Calculated properties

triclinic C18H36Cl4N8O6Pt (P-1, No. 2) by r2SCAN+rVV10 → distance to the next valence band 0.01 eV